First-principles data

the (20-21)[1-210] symmetric tilt grain boundary in hcp Zr | RPBE (remark: the same calculation in r2SCAN missed its lab check) | γGB 0.347 J m-2
fcc Ir symmetric tilt GB (Σ = 25, GB plane (710), tilt axis [001]) | RPBE (remark: the same calculation in r2SCAN missed its lab check) | γGB 1.722 J m-2
Σ59 (7-13)[11-2] symmetric tilt grain boundary in CsCl-type RuAl | DFT (PBEsol) (remark: not checked against measurements; may depend on the cell's size) | γGB 1.749 J m-2
asymmetric 24.2° tilt grain boundary about [0001], (8 -9 1 0)/(2 -1 -1 0) in hcp Ru | RPBE (remark: not checked against measurements) | γGB 1.86 J m-2